Calculated properties

MACE-MPA-0 (machine-learned potential) predicts that CaO6PbTiZr [P4mm, #99] has an elastic constant C11 of 214.4 GPa, an elastic constant C12 of 86.90 GPa, an elastic constant C13 of 79.01 GPa, an elastic constant C33 of 65.12 GPa and an elastic constant C44 of -29.23 GPa.
MACE-MPA-0 (machine-learned potential) predicts that CuNb [P-6m2, #187] (remark: doubtful: the cell is unstable against strain in DFT) has an elastic constant C11 of 149.9 GPa, an elastic constant C12 of 198.8 GPa, an elastic constant C13 of 76.81 GPa, an elastic constant C33 of 156.2 GPa and an elastic constant C44 of 20.64 GPa.
PBE gives O6Pb2SnTi [Fm-3m, #225] (remark: doubtful: the cell is unstable against strain in DFT) an elastic constant C11 of 266.2 GPa, an elastic constant C12 of 108.1 GPa, an elastic constant C44 of -8.54 GPa, a modulus of rigidity (Hill average) of 38.06 GPa, a VRH-averaged elastic modulus E of 105.7 GPa and a νH of 0.389.
PBE predicts that NaScSn [F-43m, #216] (remark: doubtful: the cell is unstable against strain in DFT) has an elastic constant C11 of 26.58 GPa, an elastic constant C12 of 42.86 GPa and an elastic constant C44 of 8.66 GPa.